First-principles data

Formula; Space group; System; Method; Result
HfTaSe3Te; Pm, no. 6; neutral vacancy on the Se sublattice (site 5 of 6), 24-site supercell; PBE+D3(BJ); density of states within about 0.4 eV of the Fermi level 0.449 states/eV per atom
Y2ScAlN4; Cm, no. 8; -; PET-OMat-S (machine-learned potential); bulk modulus 111 GPa
YGaO3; R-3c, no. 167; -; GGA-PBE; formation energy -2.65 eV per atom
Mg3ZnO4; R-3m, no. 166; neutral vacancy on the Mg sublattice (site 1 of 2), 32-atom host supercell, chemical potentials taken from the elemental phases; GGA-PBEsol; formation energy 7.85 eV